Computed values

* CaF2(111)/MgGeO3(11-1) heterointerface: r2SCAN+rVV10 with HSE06 band edges valence offset (film less substrate) -2.09 eV, conduction offset (film less substrate) 2.82 eV
* Lu2Si2O7(010)/Ba3W2O9(11-23) heterointerface: r2SCAN+rVV10 with HSE06 band edges valence offset (film less substrate) 0.392 eV, conduction offset (film less substrate) 2.19 eV
* AgLaOS(102)/MgO(100) heterointerface: r2SCAN+rVV10 with HSE06 band edges valence offset (film less substrate) 1.67 eV, conduction offset (film less substrate) -2.63 eV
* I-42d ZnGeP2(110) on I-42d AgAlS2(110): r2SCAN+rVV10 with HSE06 band edges valence offset (film less substrate) 1.05 eV, conduction offset (film less substrate) -0.277 eV
* Sr3P2O8(0001)/hexagonal MoTe2(0001) heterointerface: r2SCAN+rVV10 with HSE06 band edges valence offset (film less substrate) -0.681 eV, conduction offset (film less substrate) 5.64 eV
* In2O3(100)/MgSiN2(010) heterointerface: r2SCAN+rVV10 with HSE06 band edges valence offset (film less substrate) -1.77 eV, conduction offset (film less substrate) -4.75 eV
* CuAlS2(103)/Si2N2O(110) heterointerface: r2SCAN+rVV10 with HSE06 band edges valence offset (film less substrate) 1.67 eV, conduction offset (film less substrate) -1.84 eV
* GaSb(100)/cubic PbTiO3(100) heterointerface: r2SCAN+rVV10 with HSE06 band edges valence offset (film less substrate) 2.69 eV, conduction offset (film less substrate) 0.599 eV
* Sc2Se3(001)/Ca4As2O(001) heterointerface: r2SCAN+rVV10 with HSE06 band edges valence offset (film less substrate) -0.585 eV, conduction offset (film less substrate) -1.20 eV
* Bi2Te3(0001)/Bi2O2Se(103) heterointerface, fit 2: r2SCAN+rVV10 with HSE06 band edges valence offset (film less substrate) 0.0980 eV, conduction offset (film less substrate) -0.589 eV
* BeO(10-10)/PbSe(100) heterointerface: r2SCAN+rVV10 with HSE06 band edges valence offset (film less substrate) -3.76 eV, conduction offset (film less substrate) 5.52 eV
* Cu3VSe4(110)/BiAlO3(11-20) heterointerface: r2SCAN+rVV10 with HSE06 band edges valence offset (film less substrate) 1.50 eV, conduction offset (film less substrate) -0.488 eV
* P-3m1 PtS2(0001) on P3121 GaAsO4(0001): r2SCAN+rVV10 with HSE06 band edges valence offset (film less substrate) 2.42 eV, conduction offset (film less substrate) -1.69 eV
* ThO2(110)/Cu3VS4(110) heterointerface: r2SCAN+rVV10 with HSE06 band edges valence offset (film less substrate) -1.79 eV, conduction offset (film less substrate) 2.24 eV
* Sr3V2O8(0001)/Si(110) heterointerface, fit 3: r2SCAN+rVV10 with HSE06 band edges valence offset (film less substrate) -0.778 eV, conduction offset (film less substrate) 3.34 eV
* ScAuSn(110)/Ga2AsP(100) [zincblende (110)] heterointerface: r2SCAN+rVV10 with HSE06 band edges valence offset (film less substrate) 0.961 eV, conduction offset (film less substrate) -0.643 eV
* Ba3P2O8(0001)/AlInN2(010) [wurtzite (10-10)] heterointerface: r2SCAN+rVV10 with HSE06 band edges valence offset (film less substrate) -1.39 eV, conduction offset (film less substrate) 3.15 eV
* PtS2(0001)/rhombohedral InSe(0001) heterointerface: r2SCAN+rVV10 with HSE06 band edges valence offset (film less substrate) -0.199 eV, conduction offset (film less substrate) -0.123 eV
* P-4m2 CdZnTe2(112) [zincblende (110)] on P42/mnm CoF2(100), fit 3: r2SCAN+rVV10 with HSE06 band edges valence offset (film less substrate) 1.90 eV, conduction offset (film less substrate) -1.54 eV
* P-4m2 HgCdTe2(001) [zincblende (100)] on Fm-3m Mg2Si(110): r2SCAN+rVV10 with HSE06 band edges valence offset (film less substrate) -0.734 eV, conduction offset (film less substrate) -0.839 eV
* ScAlO3(100)/Y2Ti2O7(110) heterointerface: r2SCAN+rVV10 with HSE06 band edges valence offset (film less substrate) -0.451 eV, conduction offset (film less substrate) 1.58 eV
* Na2PtO2(010)/Ge(110) heterointerface, fit 2: r2SCAN+rVV10 with HSE06 band edges valence offset (film less substrate) -1.77 eV, conduction offset (film less substrate) 0.743 eV
* I4/mmm Ca4Sb2O(001) on Fm-3m RbBr(100), fit 2: r2SCAN+rVV10 with HSE06 band edges valence offset (film less substrate) 3.03 eV, conduction offset (film less substrate) -0.966 eV
* trigonal GeO2(10-10)/Mg2PN3(100) heterointerface: r2SCAN+rVV10 with HSE06 band edges valence offset (film less substrate) -0.802 eV, conduction offset (film less substrate) -0.519 eV